At the GGA-PBEsol level, Bi2AgS3Br [P2_1/m] (+1.2% uniaxial strain along [100]) shows a hole conductivity effective mass (directional harmonic mean) of 0.505 mₑ, a ΔE vs. the undeformed cell of 0.365 meV/atom and a uniaxial stress (+ tensile, − compressive) of 0.472 GPa.